Computed values

Crystal & Case & Method & Remark & Energy change from the stoichiometric interface (relative to O2 and H2 at 0 K, uncorrected) [eV per OH added] \\
\hline
polar Pca2_1 Hf0.5Zr0.5O2(111) slab between the (0001) faces of two ruthenium electrodes shorted together & 6 cation planes thick, ordered alloy, hcp Ru strained to fit the film, abrupt single-domain model, polarization counted from cubic fluorite, with 1/2 O added and 1/2 H added for each outermost cation at its top interface, polarized toward the top interface & PBEsol with a finer k-mesh on r2SCAN+rVV10 geometries & not checked against measurements; the film became distorted at an interface; includes any change in the interface's reconstruction & -3.26 \\